Computed values

| Compound | Symmetry | Case | Method | Electronic density of states near the Fermi level (within about 0.2 eV) [states/eV per atom] | Spin polarization P close to the Fermi level [%] | Maximum atom-resolved spin moment [μB] | Strain energy per atom [meV per atom] | Axial stress under uniaxial loading (tensile positive) [GPa] |
|---|---|---|---|---|---|---|---|---|
| BiVCl6 | R-3, No. 148 | +2% strain applied along the [0001] axis | DFT-LDA | 0.741 | 100 | 1.747 | 1.257 | 0.888 |